First-principles data

Calculations on Cu on the Zn site in ZnO (charge state +1, 2 unpaired electrons, free-carrier scattering neglected, defect concentration 1 × 10²⁰ cm⁻³, directionally averaged) with HSE06 (partly with r2SCAN force constants) + T-matrix and Boltzmann transport (remark: the same calculation in r2SCAN missed its lab check on dopants that give free carriers; leaves out scattering by the defect's spin or reorientation; the change in the bonds probably reaches beyond the atoms calculated; from a small supercell, whose images affect the defect strongly) yield a phonon thermal conductivity at 300 K with the defect's mass mismatch but unchanged force constants of 54.1 W/(m·K).

Calculations on SiHI2 on the Sc/Si-terminated ScSi(010) surface (c < a < b setting) with RPBE//rev-vdW-DF2 (remark: the same calculation in rev-vdW-DF2 missed its lab check; some starts fell apart, so it may be short-lived) yield a ΔE_form with HI, SiH4 and H2 gases as the energy reference of -2.80 eV.

With rev-vdW-DF2, we obtain for SiCH3(ads) on Pt(111) (remark: this method missed its lab check) a ΔE_form with CH4, SiH4 and H2 gases as the energy reference of -2.34 eV.

With r2SCAN+rVV10, we obtain for the reaction O-Si(OEt)3* + H2O → O-Si(OH)(OEt)2* + EtOH (co-reactant's ligand exchange; following O-H* + Si(OEt)4 → O-Si(OEt)3* + EtOH; the grafted Si is bonded to two O of the surface) on hydroxylated monoclinic HfO2(-111) with 2.3 terminal and 2.3 bridging OH/nm² (periodic surface cell, 1.31 nm²) (remark: not checked against measurements) an adsorption energy before reaction, E(adsorbed) − E(separated) of -1.39 eV and a reaction energy for the lowest-energy site found, between separated reactants and separated products of 0.08 eV.